{"compound": "substitutional Co atom in the topmost atomic layer of the stepped Ir(211) surface", "method": "rev-vdW-DF2", "Δz of Co from the topmost clean-surface atoms (positive outward) [Å]": -0.09, "off-centre displacement of the cobalt atom [Å]": 0.10, "shortest Co–Ir distance [Å]": 2.53, "AIM atomic charge q_Co [e]": 0.36, "change in the slab's magnetic moment [μB]": 1.9, "largest host-lattice atomic displacement u_max [Å]": 0.03}